Computed values

| Crystal | Space group | Case | Functional | Computed bandgap [eV] |
|---|---|---|---|---|
| Au2Ga5 | - | film with its surfaces parallel to the (001) planes, ~10 Å thick, indexed on the ordered crystal's axes, outermost Au replaced by Cu | hybrid DFT (HSE06) | 0.00 |
| EuCrO4 | I41/amd | (100) surface, 10.9 Å film | DFT (r2SCAN) | 0.00 |
| tetragonal Pd4SiP | I4_1/amd, no. 141 | - | DFT-PBEsol | 0.00 |
| (110)-oriented tetragonal V8Au surface | I4/mmm, no. 139 | d_slab = 18.8 Å | rev-vdW-DF2 | 0.00 |
| Sr2IrO3 | Immm | - | HSEsol | 0.00 |
| (110)-oriented monoclinic NaCdSbS3 surface | C2/c, no. 15 | d_slab = 8.5 Å | DFT-PBEsol | 0.54 |
| (100)-oriented tetragonal Zn2In3 surface | P4/mbm, no. 127 | d_slab = 14.4 Å | r2SCAN+SOC | 0.00 |
| trigonal Sc3RhCu2 | P-3m1, no. 164 | - | hybrid DFT (HSE06) | 0.00 |
| (010)-oriented orthorhombic Pd3Ge surface | Pnma, no. 62 | d_slab = 7.8 Å | HISS | 0.00 |
| (010)-oriented orthorhombic Cu3BiSe4 surface | Pmn2_1, no. 31 | d_slab = 13.7 Å | hybrid DFT (HSE06) | 0.00 |
| monoclinic Sc2Sb2Se3Te3 | Cm, no. 8 | - | HSE06+D3(BJ) | 1.06 |
| orthorhombic AgAlSTe | I2_12_12_1, no. 24 | - | hybrid DFT (HSE06) | 2.01 |